DFT results

Within HSE06 on r2SCAN geometries, a Ga atom (bonded to 5 O; 3.85 Å from the defect) at interstitial H (charge -1; as H on metal; nearest metals Ga at 1.5 Å, Ga at 3.0 Å, Ga at 3.0 Å, Ga at 3.2 Å and Ga at 3.3 Å) in In-Ga-O in the amorphous phase (In:Ga at. ratio 1:5) (remark: such values missed their lab check; a learned potential made the glass; usually not the lowest form at this charge) is found to have a ⁷¹Ga quadrupolar coupling constant C_Q of -16.9 MHz.
A Ga atom (bonded to 4 O at 1.80 to 1.90 Å) (the higher in coupling of 2 such) in amorphous In-Ga-Zn oxide (In:Ga:Zn = 1:4:1) (defect-free, quenched sample 8) was studied in HSE06 on r2SCAN geometries (remark: such values missed their lab check; a learned potential made the glass), where its ⁷¹Ga quadrupolar coupling constant C_Q equals 26.3 MHz.